First-principles data

Ti3CrCo2 (Cmmm) by DFT-r2SCAN → electrons per atom (filled shells, Ti 3d) 2.9, band centre from the Fermi level (filled shells, Ti 3d) -2.01 eV, electrons per atom (filled shells, Cr 3d) 5.3, band centre from the Fermi level (filled shells, Cr 3d) -1.60 eV, electrons per atom (filled shells, Co 3d) 7.8, band centre from the Fermi level (filled shells, Co 3d) -2.45 eV
NbVGaC (P-6m2) by DFT-r2SCAN → electrons per atom (filled shells, Nb 4d) 4.1, band centre from the Fermi level (filled shells, Nb 4d) -3.23 eV, electrons per atom (filled shells, V 3d) 3.8, band centre from the Fermi level (filled shells, V 3d) -2.62 eV, electrons per atom (filled shells, Ga 4s) 1.1, band centre from the Fermi level (filled shells, Ga 4s) -6.48 eV
La4Y3In4 (Immm) by DFT-r2SCAN → electrons per atom (filled shells, La 5d) 2.3, band centre from the Fermi level (filled shells, La 5d) -1.09 eV, electrons per atom (filled shells, La 4f) 0.1, band centre from the Fermi level (filled shells, La 4f) -0.76 eV, electrons per atom (filled shells, Y 4d) 1.9, band centre from the Fermi level (filled shells, Y 4d) -1.31 eV
YCoGa4 (Cmcm) by DFT-r2SCAN → electrons per atom (filled shells, Y 4d) 2.2, band centre from the Fermi level (filled shells, Y 4d) -2.73 eV, electrons per atom (filled shells, Co 3d) 8.0, band centre from the Fermi level (filled shells, Co 3d) -1.57 eV, electrons per atom (filled shells, Ga 4s) 1.1, band centre from the Fermi level (filled shells, Ga 4s) -6.51 eV
Y2NiPt3Al4 (P-4m2) by DFT-r2SCAN → electrons per atom (filled shells, Al 3p) 2.3, band centre from the Fermi level (filled shells, Al 3p) -3.40 eV
Mn2Fe3Zn (P4/mmm) by DFT-r2SCAN → electrons per atom (filled shells, Mn 3d) 5.7, band centre from the Fermi level (filled shells, Mn 3d) -2.78 eV, electrons per atom (filled shells, Fe 3d) 6.8, band centre from the Fermi level (filled shells, Fe 3d) -2.80 eV, electrons per atom (filled shells, Zn 3d) 10, band centre from the Fermi level (filled shells, Zn 3d) -7.63 eV
Ti4Mn2Si5 (Ibam) by DFT-r2SCAN → electrons per atom (filled shells, Ti 3d) 3.1, band centre from the Fermi level (filled shells, Ti 3d) -1.91 eV, electrons per atom (filled shells, Mn 3d) 5.9, band centre from the Fermi level (filled shells, Mn 3d) -2.36 eV, electrons per atom (filled shells, Si 3p) 3.0, band centre from the Fermi level (filled shells, Si 3p) -3.70 eV
K2Sc2HfTe6 (C2/m) by r2SCAN+rVV10 → electrons per atom (filled shells, Te 5p) 4.7, band centre from the valence band top (filled shells, Te 5p) -2.37 eV
La4IrPSe2 (P2/m) by r2SCAN+rVV10 → electrons per atom (filled shells, P 3p) 3.8, band centre from the Fermi level (filled shells, P 3p) -2.52 eV, electrons per atom (filled shells, Se 4p) 4.5, band centre from the Fermi level (filled shells, Se 4p) -3.89 eV
alpha-Gd2Mo3O12 by DFT-r2SCAN → electrons per atom (filled shells, Gd 5d) 1.1, band centre from the valence band top (filled shells, Gd 5d) -2.86 eV, electrons per atom (filled shells, Gd 4f) 7.0, band centre from the valence band top (filled shells, Gd 4f) -2.16 eV, electrons per atom (filled shells, Mo 4d) 3.4, band centre from the valence band top (filled shells, Mo 4d) -3.80 eV
MgPd2Al3 (P6/mmm) by DFT-r2SCAN → electrons per atom (filled shells, Pd 4d) 9.4, band centre from the Fermi level (filled shells, Pd 4d) -4.19 eV, electrons per atom (filled shells, Al 3p) 2.4, band centre from the Fermi level (filled shells, Al 3p) -3.70 eV
Sc6As5Te (C2/m) by DFT-r2SCAN → electrons per atom (filled shells, Sc 3d) 1.8, electrons per atom (filled shells, As 4s) 1.6, band centre from the Fermi level (filled shells, As 4s) -11.17 eV, electrons per atom (filled shells, As 4p) 4.1, band centre from the Fermi level (filled shells, As 4p) -3.08 eV, electrons per atom (filled shells, Te 5s) 1.7
Ba8AuN2 (C2/c) by r2SCAN+rVV10 → electrons per atom (filled shells, Ba 5p) 6.0, band centre from the Fermi level (filled shells, Ba 5p) -14.18 eV, electrons per atom (filled shells, Au 5d) 9.9, band centre from the Fermi level (filled shells, Au 5d) -4.52 eV, electrons per atom (filled shells, N 2p) 4.7, band centre from the Fermi level (filled shells, N 2p) -2.14 eV
Ni3Sb2Te2 (C2/m) by DFT-r2SCAN → electrons per atom (filled shells, Ni 3d) 8.9, band centre from the Fermi level (filled shells, Ni 3d) -2.30 eV, electrons per atom (filled shells, Sb 5s) 1.8, band centre from the Fermi level (filled shells, Sb 5s) -9.69 eV, electrons per atom (filled shells, Sb 5p) 3.4, band centre from the Fermi level (filled shells, Sb 5p) -3.75 eV
Sr21Co14O43 (P-1) by r2SCAN+U → electrons per atom (filled shells, Co 3d) 6.8, band centre from the valence band top (filled shells, Co 3d) -4.72 eV, electrons per atom (filled shells, O 2p) 5.2, band centre from the valence band top (filled shells, O 2p) -2.36 eV
KMoO(P2O7) (P2_1/c) by r2SCAN+U → electrons per atom (filled shells, O 2p) 5.0, band centre from the valence band top (filled shells, O 2p) -3.70 eV